methyl-functionalized amorphous SiO$_2$ (model of SiOCH) with 2.8 Si-CH$_3$/nm² and 1.4 OH/nm², reaction Ru(tmm)(CO)3 → Ru(tmm)(CO)2* + CO (Ru(tmm)(CO)3 = tricarbonyl(trimethylenemethane)ruthenium) at a full inhibitor layer of tris(dimethylamino)(methyl)silane (bound by SiMe(NMe2)3 + H* → SiC5H15N2* + C2H7N; 0.7 per nm²), 1.45 nm² supercell | rev-vdW-DF2//r²SCAN+rVV10 (remark: not checked against measurements; one patch of a glass that a learned potential made; the slab may have a lower form) | apparent activation energy relative to the separated reactants 1.45 eV | activation barrier relative to the adsorbed state 1.94 eV | increase in TS energy caused by the inhibitor, relative to the uninhibited surface, each at its best site 0.24 eV | reaction energy before product desorption, relative to the separated reactants 1.23 eV | E(separated products) − E(separated reactants) 1.45 eV